Formula; System; Theory; Remark; Mean ICOHP of the intact back bonds to Ag before the modification (surface Ag bonded to 1 Br of the added atoms) [eV]; Mean ICOHP of the intact back bonds to Ag after the modification (surface Ag bonded to 1 Br of the added atoms) [eV]
Br-covered Ag(100) at a coverage of 0.8 Br atoms/nm², starting from the clean surface; 1.33 nm² slab cell; r2SCAN+rVV10; from a provisional projection; -0.65; -0.61